Computed values

| compound | space group | system | method | substitutional energy [eV] |
|---|---|---|---|---|
| SrCoRuGe2 | I-4m2 | Pt substituting for Co, 1 in 5 | DFT (PBEsol) | -1.20 |
| SrPSe3 | P2_1/c | Bi_Se (site 2 of 3), 1 in 24 | DFT (r2SCAN) | 2.37 |
| InAl2P3 | R3 | Ge substituting for Al (site 1 of 2), 1 in 16 | SevenNet-0 (machine-learned potential) | 1.16 |
| MgZnSiO4 | Pmc21 | Ag substituting for Mg, 1 in 4 | PET-OMat-S (machine-learned potential) | 6.35 |